Simulation summary

compound  symmetry  theory  remark  mixing energy relative to Ti2VSi2Ge and Hf2VSi2Ge in the Cmmm structure [meV atom⁻¹]
GeHfSi2TiV  #59  LDA  doubtful: it includes the strain energy of another functional's geometry  9.431